Compound, Space group, Theory, Wavelength at the reflectance minimum [nm], Reflectance at the dip minimum [%]
Zr4C3N, R-3m, r²SCAN, 670, 28
Rh5Te8, P-3m1, r²SCAN, 520, 48